r²SCAN gives Y2PtGe (P21/m) a mass density of 8.09 g cm⁻³, an energy relative to competing phases of -13 meV per atom, an atomisation energy per atom of 5.64 eV per atom and a DOS(E_F) of 0.18 per eV per atom.
r²SCAN+rVV10 predicts that Pb2B2O5 (P1, #1) has a mass density of 7.21 g cm⁻³, an energy relative to competing phases of -9 meV per atom and an atomisation energy per atom of 5.72 eV per atom.
r²SCAN+rVV10 predicts that PrBO3 (Pnma, #62) has a mass density of 5.59 g cm⁻³ and an energy relative to competing phases of -92 meV per atom.
r²SCAN gives Gd6WO12 (R-3, #148) a mass density of 8.18 g cm⁻³, an energy relative to competing phases of -23 meV per atom and an atomisation energy per atom of 6.99 eV per atom.
r²SCAN predicts that two-layer pseudowollastonite (CaSiO3) has a mass density of 2.92 g cm⁻³, an energy relative to competing phases of 17 meV per atom and an atomisation energy per atom of 6.31 eV per atom. Measurements on it find a density of 2.899 g/cm³ (pseudowollastonite, 298 K, X-ray).
r²SCAN gives EuAl2S4 (Fddd, #70) a mass density of 3.46 g cm⁻³, an energy relative to competing phases of -81 meV per atom and an atomisation energy per atom of 4.70 eV per atom.
LDA predicts that BaV2O6 (C222, #21) has a mass density of 4.17 g cm⁻³.
r²SCAN predicts that Ho4GaGe3 (Pmm2) has a mass density of 8.79 g cm⁻³, an energy relative to competing phases of 8 meV per atom and a DOS(E_F) of 0.50 per eV per atom.